{"compound": "isolated slab with 8 metal-atom layers built from bulk P21/c HfO2 in the (110) orientation", "system": "with 1 adsorbed NH3 per face in a 38 Å² surface unit cell", "method": "r2SCAN+rVV10", "remark": "not checked against measurements; sensitive to the arrangement of H", "magnitude of the vacuum potential step across the slab [eV]": 0.00, "ionisation potential shift relative to the clean slab (measured from the bulk valence band maximum, averaged over the two faces) [eV]": -1.33}
{"compound": "free-standing (101) slab of nonpolar orthorhombic (Pbcn) ZrO2 with 8 cation layers", "system": "indexing cell 5.0 Å × 5.6 Å × 5.2 Å, H2O uptake of 2 per 41 Å² per side", "method": "r2SCAN+rVV10", "remark": "not checked against measurements; the Pbcn crystal isn't quite a minimum; it may have no barrier to the lower form; sensitive to the arrangement of H; only metastable", "magnitude of the vacuum potential step across the slab [eV]": 0.00}
{"compound": "a free-standing (110) film of 4 cation layers cut from rutile (P42/mnm) GeO2", "system": "2×1 cell, with 4 H2O taken up on each face per 36 Å² cell", "method": "PBEsol on r2SCAN+rVV10 geometries", "remark": "not checked against measurements; some molecules are loosely bound and turn easily; sensitive to the arrangement of H", "magnitude of the vacuum potential step across the slab [eV]": 0.01}
{"compound": "a free-standing (100) film of 8 cation layers cut from anatase (I41/amd) TiO2", "system": "2×1 cell, with 4 H2O taken up on each face per 72 Å² cell", "method": "LDA on r2SCAN+rVV10 geometries", "remark": "not checked against measurements; sensitive to the arrangement of H", "magnitude of the vacuum potential step across the slab [eV]": 0.01}
{"compound": "a free-standing (10-10) film of 6 cation layers cut from wurtzite (P63mc) AlN", "system": "2×1 cell, with 2 HCl taken up on each face per 31 Å² cell", "method": "r2SCAN on r2SCAN+rVV10 geometries", "remark": "not checked against measurements; sensitive to the arrangement of H", "magnitude of the vacuum potential step across the slab [eV]": 0.00}
{"compound": "a free-standing (110) film of 8 cation layers cut from polar orthorhombic (Pca21) Hf0.5Zr0.5O2", "system": "polar axis c, Hf and Zr in alternate planes, with 3 HCl taken up on each face per 37 Å² cell", "method": "PBEsol on r2SCAN+rVV10 geometries", "remark": "not checked against measurements; sensitive to the arrangement of H", "magnitude of the vacuum potential step across the slab [eV]": 0.01}
{"compound": "β-Ga2O3(001) slab in vacuum (6 cation layers, bulk space group C2/m)", "system": "2×1 slab supercell, top and bottom each binding 4 HF per 37 Å² cell, (hkl) in the 12.2 × 3.0 × 5.8 Å setting", "method": "r2SCAN on r2SCAN+rVV10 geometries", "remark": "not checked against measurements; some molecules are loosely bound and turn easily; sensitive to the arrangement of H", "magnitude of the vacuum potential step across the slab [eV]": 0.01}
{"compound": "unsupported (11-20) nanosheet of 10 cation layers taken from the wurtzite polymorph of ZnO (P6_3mc)", "system": "with 2 adsorbed H2O per face in a 29 Å² surface unit cell", "method": "PBEsol on r2SCAN+rVV10 geometries", "remark": "not checked against measurements; sensitive to the arrangement of H", "magnitude of the vacuum potential step across the slab [eV]": 0.02}
{"compound": "8-cation-layer α-Al2O3(0001) slab (corundum, R-3c) in vacuum", "system": "indexing cell 4.8 Å × 4.8 Å × 13.0 Å, HF uptake of 2 per 20 Å² per side", "method": "r2SCAN on r2SCAN+rVV10 geometries", "remark": "not checked against measurements; sensitive to the arrangement of H", "magnitude of the vacuum potential step across the slab [eV]": 1.49}
{"compound": "isolated MgO(100) slab of 8 cation planes built from the B1 (Fm-3m) phase", "system": "2 by 2 cell, each surface having taken up 2 H2O for every 35 Å²", "method": "r2SCAN+rVV10", "remark": "not checked against measurements; sensitive to the arrangement of H", "magnitude of the vacuum potential step across the slab [eV]": 0.01, "ionisation potential shift relative to the clean slab (measured from the bulk valence band maximum, averaged over the two faces) [eV]": 0.18}